Calculated properties

Crystal  Symmetry  Theory  r2SCAN electronic dielectric constant
chalcopyrite AgAlSe2  I-42d  DFT (r2SCAN)  6.16